DFT-r2SCAN predicts that the GaSb3SnZn (100) surface in Imm2 (8.8 Å film) has a density of states within about 0.2 eV of the Fermi level of 0.231 states/eV per atom. DFT-r2SCAN predicts that AgBiSn in I4mm has a density of states within about 0.2 eV of the Fermi level of 0.408 states/eV per atom and a mean Fermi velocity of 9.035 10⁵ m/s. DFT-PBEsol predicts that the (11-20) surface of CaMn2Sb2 in P-3m1 (8.3 Å film) (remark: not the ground state) has a density of states within about 0.2 eV of the Fermi level of 0.916 states/eV per atom, a spin polarisation near the Fermi level of -21.06 % and a largest spin moment on one atom of 3.375 μB. DFT-PBEsol gives HfN2Zr in P-6m2 a density of states within about 0.2 eV of the Fermi level of 0.261 states/eV per atom, a shear modulus (Hill average) of 166.1 GPa, a Young's modulus (Hill average) of 414.5 GPa, an elastic constant C11 of 528.5 GPa, an elastic constant C12 of 152.1 GPa and an elastic constant C13 of 135.8 GPa. DFT-PBEsol predicts that the Al2Ni (100) surface in C2/m (6.4 Å film) (remark: doubtful) has a density of states within about 0.2 eV of the Fermi level of 0.486 states/eV per atom. DFT-HSE06 predicts that Co3Si in Cmcm (remark: doubtful: the cells may be in different spin or electronic states, so their differences needn't come from the stated change) has a density of states within about 0.2 eV of the Fermi level of 0.388 states/eV per atom, a spin polarisation near the Fermi level of -26.18 % and a largest spin moment on one atom of 2.054 μB. DFT-HSE06 gives the In3Ru (100) surface in Pnma (3.6 Å film) (remark: doubtful) a density of states within about 0.2 eV of the Fermi level of 0.312 states/eV per atom. DFT-PBEsol gives the CmAs (001) surface in Fm-3m (14.5 Å film) a density of states within about 0.2 eV of the Fermi level of 0.163 states/eV per atom, a spin polarisation near the Fermi level of 21.41 % and a largest spin moment on one atom of 6.666 μB. DFT (LDA) gives IrRh in Pmmn a density of states within about 0.2 eV of the Fermi level of 1.039 states/eV per atom. HSE03 gives the Ir4Ni5 (110) surface in I4/mmm (22.0 Å film) a density of states within about 0.2 eV of the Fermi level of 1.056 states/eV per atom. DFT (LDA) predicts that the AlZnZr2 (010) surface in Amm2 (6.7 Å film) has a density of states within about 0.2 eV of the Fermi level of 1.017 states/eV per atom. DFT-HSE06 predicts that the (100) surface of Sc4SiPS2 in I-4m2 (13.1 Å film) has a density of states within about 0.2 eV of the Fermi level of 0.182 states/eV per atom. DFT-HSE06 predicts that a (001)-cut slab of Co3Ru2 (about 13 Å thick ({110} on the underlying cubic axes), with Pd for the outermost Ru) has a density of states within about 0.2 eV of the Fermi level of 0.282 states/eV per atom, a spin polarisation near the Fermi level of 0.38 % and a largest spin moment on one atom of 2.303 μB. DFT-PBEsol gives the (110) surface of IrRh4Al5 in P4/mmm (8.4 Å film) a density of states within about 0.2 eV of the Fermi level of 0.408 states/eV per atom. DFT-PBEsol gives the TiZn4Zr5 (110) surface in P4/mmm (6.9 Å film) a density of states within about 0.2 eV of the Fermi level of 1.202 states/eV per atom. DFT-PBEsol predicts that the Nb7Ti (100) surface in I4/mmm (6.9 Å film) has a density of states within about 0.2 eV of the Fermi level of 1.413 states/eV per atom. DFT (LDA) predicts that a (001)-cut slab of BaGeNi (about 8 Å thick (on the ordered crystal's own axes)) has a density of states within about 0.2 eV of the Fermi level of 0.889 states/eV per atom. DFT-PBEsol predicts that the Ag2Bi2Sr (100) surface in P4/nmm (7.1 Å film) has a density of states within about 0.2 eV of the Fermi level of 0.446 states/eV per atom. r2SCAN+D3(BJ) predicts that the Cu2P2Sn (10-11) surface in P-3m1 (11.8 Å film) has a density of states within about 0.2 eV of the Fermi level of 0.396 states/eV per atom. vdW-DF-C09 gives the (10-10) surface of CaCu2Al in R-3m (12.1 Å film) a density of states within about 0.2 eV of the Fermi level of 0.501 states/eV per atom. DFT-r2SCAN gives the NbPRu (001) surface in Pnma (3.6 Å film) a density of states within about 0.2 eV of the Fermi level of 0.975 states/eV per atom. DFT-PBEsol predicts that the (0001) surface of Mn3Ga4 in R-3m (19.5 Å film) has a density of states within about 0.2 eV of the Fermi level of 0.573 states/eV per atom, a spin polarisation near the Fermi level of -46.69 % and a largest spin moment on one atom of 2.700 μB. DFT-r2SCAN predicts that the GeRuTa (11-20) surface in P-6m2 (8.5 Å film) has a density of states within about 0.2 eV of the Fermi level of 0.814 states/eV per atom. DFT-HSE06 gives the GaGeNb4 (101) surface in P4/mcc (8.0 Å film) a density of states within about 0.2 eV of the Fermi level of 0.538 states/eV per atom. HSE12 gives the Ag3CoCu2 (100) surface in C2/m (12.3 Å film) a density of states within about 0.2 eV of the Fermi level of 0.211 states/eV per atom, a spin polarisation near the Fermi level of -3.64 % and a largest spin moment on one atom of 2.003 μB. AM05 gives the Au5Cu6Zn (001) surface in Immm (11.8 Å film) (remark: doubtful) a density of states within about 0.2 eV of the Fermi level of 0.334 states/eV per atom. DFT-PBEsol gives the (001) surface of Ti5Co6Ni in Immm (11.8 Å film) a density of states within about 0.2 eV of the Fermi level of 0.885 states/eV per atom. DFT-PBEsol predicts that a (110)-cut slab of AgGaPd2 (about 8 Å thick, with Cd for the outermost Ag) has a density of states within about 0.2 eV of the Fermi level of 0.379 states/eV per atom. N12 predicts that the CaIn4MgNi2 (010) surface in Amm2 (10.5 Å film) (remark: doubtful) has a density of states within about 0.2 eV of the Fermi level of 0.526 states/eV per atom. BEEF-vdW gives the (010) surface of Mg5Rh6Te in Cmmm (13.1 Å film) a density of states within about 0.2 eV of the Fermi level of 0.417 states/eV per atom. DFT-PBEsol predicts that the CrRh5 (10-10) surface in P-62m (16.0 Å film) has a density of states within about 0.2 eV of the Fermi level of 1.382 states/eV per atom. DFT-HSE06 predicts that the (111) surface of MgPt3 in Pm-3m (9.0 Å film) (remark: doubtful) has a density of states within about 0.2 eV of the Fermi level of 0.584 states/eV per atom.